{"compound": "HgAlO2", "space_group": "R-3m", "method": "DFT (PBEsol)", "N(E) within ~0.2 eV of E_F [states/eV per atom]": 0.377, "Fermi velocity averaged over the Fermi surface [10⁵ m/s]": 3.628}
{"compound": "CsAlO2", "space_group": "Fd-3m", "method": "HSE06@PBE", "theoretical band gap E_g [eV]": 6.2}